Computed values

r2SCAN+U+rVV10 run on Fe(OH)Br (space group No. 12) finished: rigidity modulus = 17 GPa, elastic modulus = 44 GPa
r2SCAN meta-GGA run on Li4CoFeS4 (space group No. 111) finished: rigidity modulus = 35 GPa, elastic modulus = 86 GPa